Computed values

H/Si(111) at a coverage of one H on every top-layer Si atom, etch step (*Si)SiHCl2 → *SiH + SiCl2(g) (SiCl2 leaving), simulation cell of 1.15 nm²
functional: RPBE//r²SCAN+rVV10
remark: r2SCAN+rVV10 missed its lab check on desorption
reaction energy (to the separated products): 1.10 eV
desorption energy of the gaseous product: -0.25 eV

monoclinic zirconium oxide [P21/c, #14], Se_O defect, charge 0, on the O site with 3 Zr at 2.05 to 2.16 Å, atom: O with 4 Zr at 2.08 to 2.28 Å, 4.4 Å from the defect
functional: r²SCAN ΔSCF
remark: such values missed their lab check
core-level O 1s binding-energy shift (relative to the same site in the perfect crystal): 0.31 eV
core-level O 1s binding-energy shift (relative to the mean over O's sites in the perfect crystal): 0.53 eV
initial-state part of the O 1s shift (relative to the same site in the perfect crystal): 0.28 eV
final-state (screening) part of the O 1s shift (relative to the same site in the perfect crystal): 0.03 eV

an isolated pair of neutral Mn and Se atoms, lowest electronic state found, relative to the separate atoms
functional: scalar-relativistic CCSD(T)
remark: not checked against measurements
interaction energy (1.6 Å apart): 5.072 eV
interaction energy (1.8 Å apart): 0.059 eV
interaction energy (2 Å apart): -1.811 eV

monoclinic P21/c Hf0.5Zr0.5O2 doped with 6.25% Ti on the cation sites, coherent with the (001) plane of the polar phase at -2% biaxial strain, in its own most stable orientation, one SQS supercell (Hf15Zr15Ti2O64)
functional: HSE06 on r²SCAN+rVV10 geometries
remark: not checked against measurements
energy relative to the polar Pca21 film: -58.0 meV per formula unit

electron-impact ion-pair formation from gas-phase RuH(CO) giving Ru(CO)⁺ and H⁻
functional: r²SCAN-D4//ωB97X-D3(BJ)
remark: not checked against measurements
thermochemical threshold energy at 0 K: 9.95 eV

wurtzite-structure AlN with 4.17% of its cation sites occupied by B, stress-free, one Al46B2N48 SQS, homogeneous ferroelectric reversal along the path through the layered-hexagonal nonpolar reference
functional: DFT-LDA
remark: the same calculation in r2SCAN+rVV10 missed its lab check; real films switch at far lower fields
intrinsic coercive field from the path's steepest slope (forward): 30.3 MV/cm
intrinsic coercive field from the path's steepest slope (backward): 30.2 MV/cm

clean (100) surface of TiN, methoxytrimethylsilane adsorbed, A = 1.16 nm² per cell
functional: r²SCAN+rVV10
shortest distance from the molecule's O to the surface's Ti: 2.37 Å
net Bader charge of the adsorbed molecule: -0.07 e

electron-impact ion-pair formation from gas-phase MnBr3 giving MnBr2⁺ and Br⁻
functional: ωB97M-V//ωB97X-D3(BJ)
remark: not checked against measurements; spin-contaminated
thermochemical threshold energy at 0 K: 8.04 eV